With HSE06-D3(BJ)//r2SCAN+rVV10, we obtain for a neutral Mg atom on Ga's site in clean GaN (101̄0) facet (slab model with a 1.32 nm² lateral cell) (remark: r2SCAN+rVV10 missed its lab check; a carrier lies partly on the slab's underside; may include the trapping of the dopant's carrier) a surface segregation energy from the 6th atomic layer, negative if favorable of -1.58 eV, a ΔE_seg from layer 6 to layer 2, negative when the atom prefers layer 2 of -0.35 eV, a 6th-to-3rd-layer segregation energy, negative when segregation is favoured of -0.58 eV and a fourth-layer segregation energy, referenced to the sixth layer, negative if favourable of -0.42 eV.